Simulation summary

MACE-MPA-0 (machine-learned potential) gives Nb3Pt4 (I4/mmm) an average volume per atom of 16.8 Å3/atom. GGA-PBEsol gives Sn5HfN8 (R-3m) a conduction-band effective mass of 0.12 m0. r²SCAN gives Mn3CaSiGe3O12 (R-3) (remark: not the ground state; doubtful) a directional harmonic mean hole mass ⟨1/mh*⟩⁻¹ of 7.356 m0. SG4 gives CaLaAlSn (Amm2) (on the lattice of CaLaGaSn) a calculated bandgap of 0.00 eV. r2SCAN-L predicts that SbBSe (R-3m) has a DOS near EF (about ±0.2 eV) of 0.135 states/eV per atom. HSE predicts that PbCd3S2Te2 (R3m) has an average volume per atom of 32.2 Å3/atom. HSE06+D3 gives C2H6Zn (P21/c) (under an applied pressure of 6 GPa) a minimum optical phonon frequency ω_min at the Γ point (imaginary modes negative) of 73.92 cm-1. optB88-vdW predicts that Al2GaIn2As5 (I-4m2) (remark: doubtful: the gap is so narrow that the bands may be inverted) has a conduction-band effective mass of 0.02 m0.